| Formula | Space group | System | Theory | Remark | Result |
|---|---|---|---|---|---|
| Cu3 Mg2 Os1 (01$\bar{1}$2) surface | R$\bar{3}$m, #166 | - | r²SCAN | - | specific surface energy 1.6 J/m² |
| Al1 Y1 | Pm$\bar{3}$m, #221 | - | PBEsol | - | total magnetic moment per atom 0.0 Bohr magnetons per atom |
| chalcopyrite MgSnAs2 | I-42d | - | r2SCAN+rVV10 | - | shear modulus of elasticity 25 GPa; modulus of elasticity in tension 64 GPa |
| Fe1 Si2 Tb1 | P2$_{1}$/m, #11 | - | r²SCAN | 4f moments left out | total magnetic moment per atom 0.0 Bohr magnetons per atom |
| In17ZrSe27 | P1 | - | r2SCAN+rVV10 | - | computed energy gap 0.0 eV |
| CeGeO$_{4}$ (cerium(IV) germanate) | I4$_{1}$/amd, #141 | - | HSE06 | - | optical dielectric constant 4.42; frequency of the lowest Γ-point optical mode 110 cm-1; frequency of the highest optical mode at the Γ point (LO–TO splitting included) 847 cm-1 |
| Be2 Ce1 N1 Pt2 | I4/mmm, #139 | - | r²SCAN | - | formation enthalpy -1.1 eV/atom |
| Ag8Hg4Ge3VO16 | Cm | (001) surface | r²SCAN | - | specific surface energy 0.4 J/m² |
| Al1 O3 V1 | R$\bar{3}$, #148 | - | r2SCAN+U | - | computed energy gap 1.4 eV |
| Ag24FeSb7O32 | P1 | - | HSEsol | the magnetic order is undecided | maximum on-site magnetic moment 2.67 μ_B; saturation magnetization 0.04 T |
| CaWO$_{4}$ (calcium tungsten oxide) | P2/c, #13 | (010) face | r2SCAN+U | - | IP 7.7 eV |
| Gd3 O6 Y1 | Ia$\bar{3}$, #206 | - | r2SCAN+rVV10 | - | total magnetic moment per atom 0.0 Bohr magnetons per atom |